non-crystalline In-Zn oxide of metal composition In:Zn = 5:1, O atom (bonded to 3 In and 1 Zn; 3.99 Å from the defect) at an O vacancy (charge 0; the missing O was bonded to 3 In; nearest metals In at 1.8 Å, In at 1.9 Å, In at 2.2 Å, Zn at 3.4 Å and Zn at 3.5 Å) by LAK on r2SCAN geometries (remark: such values missed their lab check; a learned potential made the glass; it may ionize in a larger cell; includes a lasting rearrangement of the glass; the sign means little, as η is near 1) -> quadrupole coupling C_Q of ¹⁷O -2.57 MHz
wurtzite ZnO (space group P63mc), Bi on Zn's site, net spin 1 μB at charge +2 and 0 μB at charge +1 by r²SCAN (remark: one charge would lose its carrier to a band; such values missed their lab check) -> effective phonon energy (charge +2, along the +2/+1 configuration coordinate) 32 meV, relaxation energy (charge +1, from the geometry of charge +2) 0.55 eV, Huang Rhys factor (charge +1, from the geometry of charge +2) 13, effective phonon energy (charge +1, along the +2/+1 configuration coordinate) 35 meV, emission width at 0 K (electron capture at charge +2) 0.39 eV
a free-standing (10-10) film of 4 cation layers cut from hexagonal (P-3m1) La2O3, indexed on a 3.9 × 3.9 × 6.1 Å cell, 2×1 cell, with 2 H2O taken up on each face per 48 Å² cell by one-shot HSE06 on r2SCAN+rVV10 orbitals and geometries (remark: the same calculation in r2SCAN+rVV10 missed its lab check) -> surface energy (mean of both faces, relative to the crystal and free H2O at 0 K) -0.06 J/m²
tetragonal (P42/nmc) ZrO2 with Sr on 3.12% of the cation sites and Nb on 6.25% of the cation sites, stress-free, one quasi-random Zr29Nb2SrO64 cell by HSE06 on r2SCAN+rVV10 geometries (remark: not checked against measurements) -> highest filled level relative to the polar Pca21 phase's (aligned at the anions) -0.15 eV, lowest empty level relative to the polar Pca21 phase's (aligned at the anions) 0.21 eV